Within DFT (PBEsol), a thin (100)-oriented layer of CdHgS2 (~10 Å thick ({110} of the parent cubic lattice), outermost S replaced by Se) is found to have an IP of 5.44 eV.

Within WC, the (010) Ca2ZnNAs surface [P2_1/m] (d_slab = 5.7 Å) is found to have an IP of 3.44 eV.

the (010) SnSiGe2 surface [Pmc2_1] (H-passivated thin film, t = 14.2 Å) was studied in HISS, where its IP equals 4.68 eV.

the (100) BaGaAlTe4 surface [P4/nbm] (d_slab = 12.6 Å) was studied in BEEF-vdW, where its IP equals 5.66 eV.

Within DFT (r2SCAN), the (110) CrGeO4 surface [I4_1md] (d_slab = 4.4 Å) is found to have an IP of 7.11 eV.

Within DFT (r2SCAN), a sheet of SnGeSb4Te8 is found to have an IP of 4.82 eV.

Within hybrid DFT (HSE06), the (010) surface of α-Li2IrO3 [C2/m] (8.4 Å film) (remark: doubtful: this k-mesh is coarse for a metal) is found to have an IP of 6.24 eV.

A two-dimensional (2D) nanosheet of Bi2Sb2S3Te3 [P2/m] (3-layer-thick film) was studied in rVV10, where its IP equals 5.32 eV.